ordered Sn₀.₁Si₀.₄Ge₀.₅ (space group R3m), (0001) plane strained biaxially by +2%; AM05; density of states within about 0.2 eV of the Fermi level: 0.029 states/eV per atom